Computed values

derived from displacements and Berry phases for the dielectric response (r²SCAN) gives trigonal RuTiYO₆ (P312) a lowest polar phonon frequency of 80 cm⁻¹. derived from displacements and Berry phases for the dielectric response (r²SCAN+U) predicts that Mn2TiO6 (P42/mnm) has a lowest polar phonon frequency of 133 cm⁻¹. derived from displacements and Berry phases for the dielectric response (r²SCAN+rVV10) gives orthorhombic VBeF₄ (Cmcm) a lowest polar phonon frequency of 142 cm⁻¹. derived from displacements and Berry phases for the dielectric response (r²SCAN) gives monoclinic CuBF₅ (P2₁/c) a lowest polar phonon frequency of 113 cm⁻¹. derived from displacements and Berry phases for the dielectric response (r²SCAN+U) gives CoTa2O6 (P42/mnm) a lowest polar phonon frequency of 191 cm⁻¹. derived from displacements and Berry phases for the dielectric response (r²SCAN+U) gives CoSnTa2O8 (Immm) a lowest polar phonon frequency of 68 cm⁻¹. derived from displacements and Berry phases for the dielectric response (r²SCAN+U) gives tetragonal Ta₂FeO₆ (P4₂/mnm) a lowest polar phonon frequency of 125 cm⁻¹. derived from displacements and Berry phases for the dielectric response (r²SCAN+U) predicts that beta-MnTe₂O₅ has a lowest polar phonon frequency of 54 cm⁻¹. derived from displacements and Berry phases for the dielectric response (r²SCAN+U+rVV10) predicts that orthorhombic MgCu₂O₃ (Pmmn) has a lowest polar phonon frequency of 99 cm⁻¹. derived from displacements and Berry phases for the dielectric response (r²SCAN+U) predicts that cubic UNiBa₂O₆ (Fm3̄m) has a lowest polar phonon frequency of 110 cm⁻¹. derived from displacements and Berry phases for the dielectric response (r²SCAN+U) gives monoclinic FeTlF₄ (P2₁/m) a lowest polar phonon frequency of 45 cm⁻¹. derived from displacements and Berry phases for the dielectric response (r²SCAN+U) gives CoGeNb2O8 (C2/m) a lowest polar phonon frequency of 100 cm⁻¹. derived from displacements and Berry phases for the dielectric response (r²SCAN+U) gives orthorhombic TaCrO₄ (Cmmm) a lowest polar phonon frequency of 70 cm⁻¹. derived from displacements and Berry phases for the dielectric response (r²SCAN+U) gives monoclinic NbCrO₄ (P2/c) a lowest polar phonon frequency of 203 cm⁻¹. derived from displacements and Berry phases for the dielectric response (r²SCAN+U) predicts that K2NiF4-type MnSr₂O₄ has a lowest polar phonon frequency of 185 cm⁻¹. derived from displacements and Berry phases for the dielectric response (r²SCAN+U) predicts that triclinic SnTiCu₂Na₄O₈ (P1̄) has a lowest polar phonon frequency of 134 cm⁻¹.